Computed values

formula  space group  system  functional  electron effective mass m* [m_e]
orthorhombic ZnGeN$_{2}$  Pna2$_{1}$  -1% uniaxial strain along [001]  DFT-r2SCAN  0.20